compound; symmetry; system; method; remark; result
Ag3La2Pt4Zn; C222, #21; -; PET-MAD-S 1.6 (machine-learned potential); -; bulk elastic modulus 109 GPa
AlBiO2S; P4mm, #99; -; AFQMC; -; cohesive energy (E_coh) 4.785 eV/atom
ordered VMo0.5W0.5O5; P-4, #81; -; r2SCAN+D3(BJ); not the ground state; "maximum zone-centre vibrational frequency of the computational cell 1007 cm-1; maximum spin magnetic moment on a single atom 0.735 μ_B; ΔH_mix relative to VMoO5 (P4/n) and VWO5 (P4/n) 0.164 meV/atom"
tristrontium diarsenide; P-3m1, #164; -; TASK; -; conduction-band effective mass 0.43 mₑ
ordered Cd0.25Hg0.5Zn0.25Te0.5S0.5; Amm2, #38; -; Stillinger-Weber (force field); -; "transverse sound velocity v_t of the polycrystalline aggregate 1.813 km/s; Debye temperature (elastic) 200.3 K"
Nb2Ru; Fmmm, #69; -; r2SCAN+D3(BJ)+SOC; -; calculated bandgap 0.00 eV
TaWMoP3; Cm; -; DFT (PBEsol); -; "isotropic aggregate V_P 6.340 km/s; transverse sound velocity v_t of the polycrystalline aggregate 3.651 km/s; Debye temperature (elastic) 493.9 K"
Gd3RhZn2; P4/mmm, #123; -; DFT (r2SCAN); -; softest optical mode frequency at q = 0 (negative if unstable) 45.71 cm-1
LaTi2Ga2; I4/mmm; -; DFT-LDA; doubtful: it includes the strain energy of another functional's geometry; E_f -0.34 eV/atom
SeZr2; P63/mmc, #194; -; r2SCAN+SOC; doubtful: it includes the strain energy of another functional's geometry; E_f -1.02 eV/atom
BiCoTi; F-43m, #216; -; hybrid DFT (HSE06); without LO-TO splitting; maximum zone-center phonon frequency (no LO-TO splitting) 246 cm-1
AlB2N3; Imm2, #44; at 2 GPa; rSCAN; -; volume per atom 7.2 Å^3/atom
AlBHfPbSe6; R3, #146; -; LAK; -; conduction-band effective mass 0.41 mₑ
Ta4Mo3Pt; Pmmm; -; SCAN+rVV10; -; volume per atom 16.3 Å^3/atom
BiIn2P; P3m1, #156; -; MACE-MPA-0 (machine-learned potential); without LO-TO splitting; maximum zone-center phonon frequency (no LO-TO splitting) 303 cm-1
Ge2PtS3Se3; Cm, #8; -; DFT-LDA; doubtful: it includes the strain energy of another functional's geometry; E_f -0.35 eV/atom